Calculated properties

When an I atom (bonded to Ti, and to Si of the surface) of intact adsorbed TiI4 on Si-terminated bare CoSi2(111) surface (outermost trilayer Si-Co-Si) (surface coverage 0.91 nm⁻²) is calculated with PBEsol ΔSCF on r²SCAN+rVV10 geometries (remark: its lab check passed, but had no case like this; partly dissociated, with a bond stretched by over 18%; at best metastable, as a reacted form is lower), the I 3d5/2 BE (vs. EF, one-point calibration to experiment) is 619.46 eV.